Computed values

At the PBE+D3(BJ) level, HfZrSe2Te2 (C2/m, no. 12) shows a cell parameter a of 14.23 angstrom, a lattice parameter b of 3.761 angstrom, a c-axis length of 6.596 angstrom, a ρ_calc of 7.121 g/cm3, a mean NN distance of 2.743 angstrom and an angle β between the conventional lattice vectors a and c of 115.6 °.
At the hybrid DFT (HSE06) level, Li2TaNbO6 (C2/m) shows a computed VBM–CBM gap of 5.19 eV.